First-principles data

HSE06 gives NiIn (space group P6/mmm) (on the lattice of CuIn) a N(E) within ~0.2 eV of EF of 0.379 states/eV per atom, a near-EF spin polarization of 15.02 % and a largest local magnetic moment (spin contribution) of 0.111 μ_B.
MS2 predicts that WMoRuPt (space group Pmmm) has a N(E) within ~0.2 eV of EF of 0.551 states/eV per atom and a ⟨vF⟩ of 5.967 10⁵ m/s.
vdW-DF3-opt1 gives ordered Sn0.125Si0.875 (space group P3m1) a N(E) within ~0.2 eV of EF of 0.096 states/eV per atom.
BEEF-vdW gives SrNiAuGa (space group R3m) a N(E) within ~0.2 eV of EF of 0.529 states/eV per atom and a ⟨vF⟩ of 6.062 10⁵ m/s.
HISS predicts that V5Pt (space group Cmmm) has a N(E) within ~0.2 eV of EF of 0.486 states/eV per atom.
r2SCAN gives Fe5Ga (space group Cmmm) (-1.6% biaxial strain in the (001) plane) a N(E) within ~0.2 eV of EF of 0.531 states/eV per atom, a near-EF spin polarization of -34.75 %, a largest local magnetic moment (spin contribution) of 2.799 μ_B, an energy difference ΔE with respect to the unstrained lattice of 2.857 meV atom⁻¹ and a mean biaxial stress (tension positive) of -2.310 GPa.
PBEsol gives infinite-layer CaCuO2 (+1.6% biaxial strain in the (110) plane) a N(E) within ~0.2 eV of EF of 0.176 states/eV per atom, a ⟨vF⟩ of 6.699 10⁵ m/s, a direction-averaged Drude plasma frequency of 4.301 eV, a direction-averaged ρλ of 18.63 10⁻¹⁶ Ω m², an energy difference ΔE with respect to the unstrained lattice of 4.861 meV atom⁻¹ and a mean biaxial stress (tension positive) of 4.154 GPa.
HSE06 gives Ir4Cd4AlB (space group C2/m) (on the lattice of Ir4In4AlB) a N(E) within ~0.2 eV of EF of 0.260 states/eV per atom.
PBEsol+D3(BJ) predicts that Sr3CuAg2As3 (space group R32) (-2% biaxial strain in the (10-10) plane) has a N(E) within ~0.2 eV of EF of 0.180 states/eV per atom.
HSE06 gives Hf4RhCu (space group P4/mmm) (on the lattice of Hf4RhAu) a N(E) within ~0.2 eV of EF of 0.449 states/eV per atom.
r2SCAN predicts that Ta2CTe2 (space group R-3m) (on the lattice of Ta2CSe2) has a N(E) within ~0.2 eV of EF of 0.177 states/eV per atom.
PBEsol gives TiFe2Cr (space group P4/mmm) a N(E) within ~0.2 eV of EF of 1.167 states/eV per atom, a ⟨vF⟩ of 1.903 10⁵ m/s, a near-EF spin polarization of 67.83 %, a Voigt–Reuss–Hill shear modulus of 71.81 GPa, a VRH Young's modulus of 194.7 GPa and a c11 of 331.2 GPa.
BLYP gives VRh (space group Pm-3m) (on the lattice of VCo) a N(E) within ~0.2 eV of EF of 1.375 states/eV per atom, a ⟨vF⟩ of 3.380 10⁵ m/s, a near-EF spin polarization of 45.83 % and a largest local magnetic moment (spin contribution) of 1.192 μ_B.
HSE06 gives BaCaCdAg (space group Amm2) a N(E) within ~0.2 eV of EF of 0.629 states/eV per atom and a ⟨vF⟩ of 4.559 10⁵ m/s.
r2SCAN-L gives Ag2Rh5 (space group I4/mmm) (+3% uniaxial strain along [001]) a N(E) within ~0.2 eV of EF of 1.185 states/eV per atom.
PBEsol gives ZrMoSi2 (space group P21/m) (on the lattice of ZrTiSi2) a N(E) within ~0.2 eV of EF of 0.708 states/eV per atom.